isolated W adatom on Ta(110) whose top layer contains Cr at a fraction of 1/4; DFT-PBEsol (remark: the added element's arrangement is assumed); adatom–Cr bond length (shortest) at the most stable site 2.20 Å; height h at the preferred adsorption site, above the top atom of the clean surface 1.50 Å; atoms-in-molecules (AIM) charge at the lowest-energy site -0.52 e; adatom spin moment magnitude (Hirshfeld) at the preferred adsorption site 0.01 Bohr magnetons